DFT results

Zr2Ru6C (Fm-3m)
functional: r²SCAN
E_form: -0.34 eV per atom

Li2PbMnBr6 (lithium lead manganese bromide) (R3, no. 146)
functional: r²SCAN+U+rVV10
E_form: -1.35 eV per atom